At the HSE06 on r2SCAN geometries level, a Zn atom (with a share of the trapped electrons; neighbours O at 1.91, 2.01 and 2.07 Å; nearest metal In at 2.54 Å; 3.07 Å from the defect) at interstitial H (charge -1; as a hydroxyl; nearest metals Zn at 2.3 Å, Zn at 2.4 Å, Zn at 2.5 Å, Zn at 2.6 Å and In at 2.8 Å) in amorphous In-Ga-Zn oxide (In:Ga:Zn = 2:1:3) (remark: such values missed their lab check; a learned potential made the glass; metals trap two of the electrons, and in HSE06 such forms are almost never as stable as charge +1; includes a lasting rearrangement of the glass) shows a quadrupole coupling C_Q of ⁶⁷Zn of -22.3 MHz and a field-gradient asymmetry η of 0.20.

According to r2SCAN, a Zn atom (bonded to 5 O; 3.72 Å from the defect) at an O vacancy (charge +2; the missing O was bonded to 4 In; nearest metals In at 2.3 Å, In at 2.7 Å, In at 2.7 Å, In at 2.8 Å and In at 3.4 Å) in amorphous In-Zn oxide (In:Zn = 5:1) (remark: such values missed their lab check; a learned potential made the glass) has a quadrupole coupling C_Q of ⁶⁷Zn of 12.3 MHz and a field-gradient asymmetry η of 0.84.

According to LAK on r2SCAN geometries, a Zn atom (bonded to 3 O and 1 H; to 4 O without the defect; 1.90 Å from the defect) at an O vacancy holding one H (charge +1; as H on metal; the missing O was bonded to 4 Zn; nearest metals Zn at 1.9 Å, Zn at 2.0 Å, Zn at 2.0 Å, Zn at 3.0 Å and Zn at 3.5 Å) in amorphous In-Zn oxide (In:Zn = 1:3) (remark: such values missed their lab check; a learned potential made the glass) has a quadrupole coupling C_Q of ⁶⁷Zn of -17.5 MHz.

At the HSE06 on r2SCAN geometries level, a Zn atom (bonded to 4 O; 2.35 Å from the defect) at interstitial H (charge +1; as a hydroxyl; nearest metals Zn at 2.3 Å, Zn at 2.3 Å, Zn at 2.6 Å, Zn at 2.9 Å and In at 3.0 Å) in amorphous oxide of In and Zn in the atomic ratio 1:1 (remark: such values missed their lab check; a learned potential made the glass) shows a quadrupole coupling C_Q of ⁶⁷Zn of 19.1 MHz.